Simulation summary

formula & symmetry & theory & atomic volume [Å^3/atom] \\
\hline
Mg2LaAg & F-43m & PET-OMAD-S (machine-learned potential) & 24 \\